bare TiN (100) substrate, surface Ti atom (bonded to H and 5 N, and to B of the adsorbate; 0.1 Å below the adsorbate-free surface's top heavy atom; one of 2 alike) beside intact adsorbed BH3, coverage 0.86 per nm² / PBEsol ΔSCF on r2SCAN+rVV10 geometries (remark: its lab check passed, but had no case like this; its calibration, in a metal, may not carry over) / Ti 2p3/2 binding energy (referenced to the Fermi level, calibrated to one measured line): 454.82 eV
TiN(001)/m-ZrO<sub>2</sub>(010)/TiN(001) (+5.5 O/nm²), Ti atom (bonded to 1 O at 1.96 Å, 5 N at 2.02 to 2.35 Å and 1 F at 2.08 Å; bonded to the added F; in the electrode's outer plane) at F on O's site (2.0 Å into the monoclinic ZrO2(010) from the electrode's outer plane) in a stack / PBEsol ΔSCF on r2SCAN geometries (remark: atoms' shifts narrowly missed their lab check; one small model of the interface) / Ti 2p3/2 BE (vs. E<sub>F</sub>, calibrated to one measured line): 456.52 eV / E<sub>B</sub>(Ti 2p) − mean E<sub>B</sub>(Ti 2p, defect-free electrode interior): 1.03 eV / initial-state component of the Ti 2p binding-energy shift, referenced to the average peak position inside the electrode in the defect-free structure: 1.13 eV / final-state contribution to the Ti 2p core-level shift relative to the mean line inside the electrode without the defect: -0.10 eV
surface-hydroxylated anatase TiO<sub>2</sub>(001) (4.7 OH_t/nm²), surface Ti atom (bonded to 6 O; 1.5 Å below the adsorbate-free surface's top heavy atom; one of 2 alike) beside intact adsorbed HfBr4, coverage 0.78 per nm² / r2SCAN ΔSCF on r2SCAN+rVV10 geometries (remark: its lab check passed, but had no case like this; the real surface's full reconstruction is left out; its calibration, in a metal, may not carry over; less sure, as electrons probably drifted into a level that the hole pulls down; less sure for a transition metal in a compound) / Ti 2p3/2 binding energy (referenced to the vacuum level of the adsorbate-free surface, calibrated to one measured line): 463.13 eV
TiN(001)/m-HfO<sub>2</sub>(010)/TiN(001) (+7.5 O/nm²), Ti atom (bonded to 1 O at 1.81 Å and 5 N at 2.04 to 2.21 Å; 2.7 Å from the defect's centre; in the electrode's outer plane) at H on O's site (2.0 Å into the monoclinic HfO2(010) from the electrode's outer plane) in a stack / r2SCAN ΔSCF (remark: atoms' shifts narrowly missed their lab check; one small model of the interface; includes a wider rearrangement of the stack; atoms move off their sites) / Ti 2p3/2 BE (vs. E<sub>F</sub>, calibrated to one measured line): 455.83 eV / E<sub>B</sub>(Ti 2p) − mean E<sub>B</sub>(Ti 2p, defect-free electrode interior): 0.69 eV
amorphous Al<sub>2</sub>O<sub>3</sub> film with TiN(001) top and bottom electrodes and 5.2 × 10¹⁴ cm⁻² of extra oxygen, added Ti atom (bonded to 5 O at 1.85 to 2.01 Å and 1 N at 2.27 Å; 2.2 Å into the amorphous Al2O3 from the electrode's outer plane) at Ti on Al's site (2.2 Å into the amorphous Al2O3 from the electrode's outer plane) in a stack / LAK ΔSCF on r2SCAN geometries (remark: atoms' shifts narrowly missed their lab check; one small model of the interface; the stack has a lower, rebuilt form; a final state screened by an electron from the metal, up to 1 eV under the poorly screened one) / Ti 2p3/2 BE (vs. E<sub>F</sub>, calibrated to one measured line): 456.74 eV / E<sub>B</sub>(Ti 2p) − mean E<sub>B</sub>(Ti 2p, defect-free electrode interior): 1.82 eV
bare C54-TiSi2(001), surface Ti atom (bonded to 8 Si, and to S of the adsorbate; level with the adsorbate-free surface's top heavy atom) beside intact adsorbed COS, coverage 0.64 per nm² / r2SCAN ΔSCF on r2SCAN+rVV10 geometries (remark: its lab check passed, but had no case like this; the thin slab distorts; the surface is metastable, as it has a lower form; partly dissociated, with a bond stretched by over 18%; its calibration, in a metal, may not carry over) / Ti 2p3/2 binding energy (referenced to the Fermi level, calibrated to one measured line): 453.85 eV
bare Ti(0001), surface Ti atom (bonded to 2 H and 9 Ti, and to 2 C and Si of the adsorbate; 0.5 Å above the adsorbate-free surface's top heavy atom) beside reacted SiMe3Cl (split into C3H7Si (on Ti), 2 × H (on Ti) and Cl (on Ti)), coverage 0.84 per nm² / PBEsol ΔSCF on r2SCAN+rVV10 geometries (remark: its lab check passed, but had no case like this; other products may be lower) / Ti 2p3/2 binding energy (referenced to the Fermi level, calibrated to one measured line): 454.01 eV / XPS chemical shift of Ti 2p3/2 from the substrate component: 0.28 eV
bare Mo(110), Ti atom (in C4H12N2Ti; bonded to 2 N, and to 2 Mo of the surface) of the adsorbed product of the step Ti(NMe2)3* → Ti(NMe2)2* + NMe2* (earlier: Ti(NMe2)4 dissociates at its bond to NMe2), coverage 0.89 per nm² / RPBE ΔSCF on r2SCAN+rVV10 geometries (remark: its lab check passed, but had no case like this; its calibration, in a metal, may not carry over; the product may have lower forms; less sure for a transition metal in a compound) / Ti 2p3/2 binding energy (referenced to the Fermi level, calibrated to one measured line): 453.97 eV
clean α-Al<sub>2</sub>O<sub>3</sub>(0001) surface, Ti atom (bonded to 4 F, and to 3 O of the surface) of intact adsorbed TiF4, coverage 0.73 per nm² / HSE06 ΔSCF on r2SCAN+rVV10 geometries (remark: its lab check passed, but had no case like this; partly dissociated, with a bond stretched by over 18%; its calibration, in a metal, may not carry over; less sure, as electrons probably drifted into a level that the hole pulls down; less sure for a transition metal in a compound) / Ti 2p3/2 binding energy (referenced to the vacuum level of the adsorbate-free surface, calibrated to one measured line): 464.88 eV
bare Co(0001), Ti atom (bonded to 4 Cl, and to Co of the surface) of intact adsorbed TiCl4, coverage 1.19 per nm² / r2SCAN ΔSCF on r2SCAN+rVV10 geometries (remark: its lab check passed, but had no case like this; its calibration, in a metal, may not carry over; about the mean of a spin-split line; less sure for a transition metal in a compound) / Ti 2p3/2 binding energy (referenced to the Fermi level, calibrated to one measured line): 454.05 eV
clean CoSi<sub>2</sub>(111) with the surface stacking sequence Si/Co/Si, Ti atom (bonded to 4 Br, and to Co and 3 Si of the surface) of intact adsorbed TiBr4, coverage 0.91 per nm² / RPBE ΔSCF on r2SCAN+rVV10 geometries (remark: its lab check passed, but had no case like this; partly dissociated, with a bond stretched by over 18%; its calibration, in a metal, may not carry over; at best metastable, as a reacted form is lower; less sure for a transition metal in a compound) / Ti 2p3/2 binding energy (referenced to the Fermi level, calibrated to one measured line): 454.99 eV